crystal & space group & system & theory & surface energy [J/m2] \\
\hline
YPd$_2$Al intermetallic & P6$_3$/mmc & (10$\bar{1}$2) slab & r2SCAN & 1.39 \\
cubic perovskite CaCsF$_3$ (100) & - & - & r2SCAN & 0.43 \\